First-principles data

Within r2SCAN meta-GGA, triclinic SnCd3SF6 (space group P1) is found to have a formation energy of -2.11 eV per atom.

Within RPBE, a (100)-oriented tetragonal Sn5Au8PtMg9Ge4 surface (space group I-4m2) is found to have an adsorption energy of H by RPBE of 0.02 eV, an adsorption energy of S by RPBE of -0.93 eV and an adsorption energy of H less that of S by RPBE of 0.95 eV.

Within r2SCAN meta-GGA, a (001)-oriented monoclinic Y2TiAs4F30 surface (space group C2/m) is found to have a surface energy of 0.06 J/m².

a (111)-oriented monoclinic AlY2Ge surface (space group P21/m) was studied in r2SCAN meta-GGA, where its surface energy equals 1.14 J/m².

Within r2SCAN meta-GGA, trigonal Al2MgSbAsSe4 (space group P3m1) is found to have a magnetic moment of 0.00 μB per atom.

a (110)-oriented tetragonal PtPd2As surface (space group I-4) was studied in r2SCAN meta-GGA (remark: on (110), next to Pd and Pt), where its barrier to splitting adsorbed H2 in r2SCAN equals 0.06 eV, its transition-state energy for splitting H2 in r2SCAN equals -0.11 eV and its energy of H2's fragments side by side in r2SCAN equals -0.29 eV.

Within r2SCAN+rVV10, cubic ZnTi6Sb (space group Pm-3) is found to have a bulk modulus of 115 GPa.

orthorhombic ordered Cu2Se2.5S0.5 (space group Pmmn) was studied in r2SCAN meta-GGA, where its shear modulus equals 15 GPa and its Young's modulus equals 42 GPa.